Simulation summary

MACE-MPA-0 (machine-learned potential) gives In4GaN5 (space group I4/m) a minimum optical phonon frequency ω_min at the Γ point (imaginary modes negative) of -149.9 cm⁻¹.
MACE-MPA-0 (machine-learned potential) gives Sc₄S₂SeTe₃ (space group No. 44) a minimum optical phonon frequency ω_min at the Γ point (imaginary modes negative) of -100.4 cm⁻¹.
DFT-PBEsol gives β-brass (CuZn) ((111) in-plane biaxial strain of +1.5%, no out-of-plane cell relaxation) a minimum optical phonon frequency ω_min at the Γ point (imaginary modes negative) of 193.4 cm⁻¹.
SG4 predicts that CsRbHg₄As₂ (space group No. 25) has a minimum optical phonon frequency ω_min at the Γ point (imaginary modes negative) of 22.60 cm⁻¹.
DFT-PBEsol gives TiCo₅ (space group No. 216) (remark: doubtful) a minimum optical phonon frequency ω_min at the Γ point (imaginary modes negative) of 81.97 cm⁻¹.
PET-MAD-S 1.6 (machine-learned potential) predicts that VMoN₂ (space group No. 25) has a minimum optical phonon frequency ω_min at the Γ point (imaginary modes negative) of 204.3 cm⁻¹.
CHGNet 0.3.0+D3(BJ) (machine-learned potential) predicts that Sr3Al3Si2SbO14 (space group P321) has a minimum optical phonon frequency ω_min at the Γ point (imaginary modes negative) of 71.34 cm⁻¹.
PET-OMat-S (machine-learned potential) gives Pb₄GeS₂Se₃ (space group No. 166) a minimum optical phonon frequency ω_min at the Γ point (imaginary modes negative) of -57.89 cm⁻¹.
DFT-PBEsol predicts that Rh₂CoNiAl₄ (space group No. 166) has a minimum optical phonon frequency ω_min at the Γ point (imaginary modes negative) of 122.5 cm⁻¹.
PET-MAD-S 1.6 (machine-learned potential) predicts that InSc₂Al₄N₇ (space group No. 160) has a minimum optical phonon frequency ω_min at the Γ point (imaginary modes negative) of 53.20 cm⁻¹.
DFT-PBEsol predicts that Na₂LiSbSe₄ (space group No. 82) (remark: doubtful: it relaxed to a cell whose proportions differ from the given one's by over 8%) has a minimum optical phonon frequency ω_min at the Γ point (imaginary modes negative) of 32.45 cm⁻¹, an E_onset (α = 10 μm⁻¹) of 1.938 eV, a reflectance at 589 nm of 33.35 %, a n(589 nm) of 3.401, an imaginary refractive index (589 nm) of 1.021 and a n(193 nm) of 1.631.
DFT-HSE06 predicts that Sr₆In₂O (space group No. 225) has a minimum optical phonon frequency ω_min at the Γ point (imaginary modes negative) of -32.40 cm⁻¹.
DFT-PBEsol predicts that cubic GaSb (-2.4% biaxial strain parallel to (001)) has a minimum optical phonon frequency ω_min at the Γ point (imaginary modes negative) of 227.6 cm⁻¹.
MACE-MPA-0 (machine-learned potential) gives AuNiSn (space group No. 189) a minimum optical phonon frequency ω_min at the Γ point (imaginary modes negative) of 27.90 cm⁻¹.
PET-OMat-S (machine-learned potential) predicts that Mn₂Fe₃Co₂ (space group No. 8) has a minimum optical phonon frequency ω_min at the Γ point (imaginary modes negative) of 115.9 cm⁻¹.
DFT-PBEsol gives Hf3Si5Ge (space group C2) a minimum optical phonon frequency ω_min at the Γ point (imaginary modes negative) of 96.02 cm⁻¹.
PET-OMat-S (machine-learned potential) gives MgAlAsSe (space group R3m) a minimum optical phonon frequency ω_min at the Γ point (imaginary modes negative) of 61.33 cm⁻¹.
DFT-r2SCAN predicts that Ag₃Hg (space group No. 221) has a minimum optical phonon frequency ω_min at the Γ point (imaginary modes negative) of 79.44 cm⁻¹.
MACE-MPA-0 (machine-learned potential) predicts that Ba₃CaPb₂O₉ (space group No. 164) has a minimum optical phonon frequency ω_min at the Γ point (imaginary modes negative) of -122.0 cm⁻¹.
DFT-PBEsol gives Rb₂CaCl₂I₂ (space group No. 139) a minimum optical phonon frequency ω_min at the Γ point (imaginary modes negative) of 30.46 cm⁻¹.
DFT-PBEsol gives Ga₅PAs₃Sb (space group No. 44) a minimum optical phonon frequency ω_min at the Γ point (imaginary modes negative) of 49.26 cm⁻¹.
DFT-PBEsol gives ScPb₂NbO₆ (space group No. 38) a minimum optical phonon frequency ω_min at the Γ point (imaginary modes negative) of 45.74 cm⁻¹, a mean electronic dielectric constant ε∞ of 6.303 and a long-wavelength refractive index n∞ averaged over polarisation directions of 2.511.
DFT (LDA) gives CO₂ (space group No. 64) (pressurized to 1 GPa) a minimum optical phonon frequency ω_min at the Γ point (imaginary modes negative) of 96.21 cm⁻¹.
PET-MAD-S 1.6 (machine-learned potential) gives Pb₆SSe₂Te₃ (space group No. 12) a minimum optical phonon frequency ω_min at the Γ point (imaginary modes negative) of 28.33 cm⁻¹.